DFT results

r²SCAN ΔSCF on r²SCAN+rVV10 geometries gives a surface Co atom (bonded to 9 Co, and to Al of the adsorbate; 0.1 Å above the adsorbate-free surface's top heavy atom; one of 2 alike) beside intact adsorbed AlEt3 on pristine cobalt (0001) substrate (surface coverage 1.19 nm⁻²) (remark: its lab check passed, but had no case like this; partly dissociated, with a bond stretched by over 18%; at best metastable, as a reacted form is lower; about the mean of a spin-split line) a core-level Co 2p3/2 binding-energy shift (relative to the substrate's own line) of -0.08 eV, an initial-state part of the Co 2p3/2 shift (relative to the substrate's own line) of -0.15 eV and a final-state (screening) part of the Co 2p3/2 shift (relative to the substrate's own line) of 0.07 eV.